DFT results

- AlN (No. 186), periodically ordered alloy containing 1 Be_Al per 8 Al lattice sites, wurtzite phase, neutral Al7BeN8 cell with P3m1 symmetry: r²SCAN (remark: good to about 1 Å³) misfit volume per Be solute atom with respect to the pure host -1.9 Å3